Simulation summary

Q: What does r²SCAN give for PbSi3C2Ge2 in P3m1, trigonal (at the lattice parameters of HfSi3C2Ge2)?
A: The average DOS within approximately ±0.2 eV of the Fermi level is 0.176 states/eV per atom.

Q: What does GGA-PBEsol give for Mo2Ir in Fm-3m (on the lattice of Mo2Co)?
A: The average DOS within approximately ±0.2 eV of the Fermi level is 0.744 states/eV per atom and the ⟨vF⟩ is 4.913 10⁵ m/s.

Q: What does GGA-PBE give for LaScGe in I4/mmm, tetragonal (at the lattice parameters of LaScSb) (remark: doubtful: the average over energy may be far from the value at the Fermi level itself, and can even change the other way)?
A: The average DOS within approximately ±0.2 eV of the Fermi level is 1.419 states/eV per atom.

Q: What does r²SCAN give for MnNi2Co in P3m1, trigonal?
A: The average DOS within approximately ±0.2 eV of the Fermi level is 0.821 states/eV per atom, the ⟨vF⟩ is 3.036 10⁵ m/s, the spin polarization around the Fermi energy is -42.84 % and the maximum local spin moment is 2.902 Bohr magnetons.

Q: What does GGA-PBEsol give for MoTiTe4 in P4/mmm, tetragonal ((001) biaxial strain, ε = +1.5%)?
A: The average DOS within approximately ±0.2 eV of the Fermi level is 1.081 states/eV per atom, the spin polarization around the Fermi energy is 8.02 %, the maximum local spin moment is 1.295 Bohr magnetons, the E_strain is 2.485 meV atom⁻¹ and the average in-plane normal stress (+ tensile, − compressive) is 1.279 GPa.

Task: estimate the r²SCAN result for Zn2Al5 in C2/m, monoclinic ((001) biaxial strain, ε = +1.5%).
Answer: average DOS within approximately ±0.2 eV of the Fermi level 0.343 states/eV per atom and average in-plane normal stress (+ tensile, − compressive) 2.312 GPa

Q: What does rev-vdW-DF2 give for NbSn2S3Se3 in P3m1 (at 0.5 GPa)?
A: The average DOS within approximately ±0.2 eV of the Fermi level is 0.268 states/eV per atom.

Task: estimate the GGA-PBE result for Mo2Ni in Fm-3m.
Answer: average DOS within approximately ±0.2 eV of the Fermi level 1.329 states/eV per atom

Q: What does LAK give for TiMoN in Imma, orthorhombic ([010] axis strained uniaxially by +1%)?
A: The average DOS within approximately ±0.2 eV of the Fermi level is 0.555 states/eV per atom.

Task: estimate the GGA-PBEsol result for CsLaTi2Se6 in P-6m2, hexagonal.
Answer: average DOS within approximately ±0.2 eV of the Fermi level 0.364 states/eV per atom

Task: estimate the r²SCAN result for Cd3BiNAs2 in P-6m2.
Answer: average DOS within approximately ±0.2 eV of the Fermi level 0.163 states/eV per atom

Task: estimate the GGA-PBEsol result for LiAs in P6_3/mmc, hexagonal (remark: doubtful).
Answer: average DOS within approximately ±0.2 eV of the Fermi level 0.365 states/eV per atom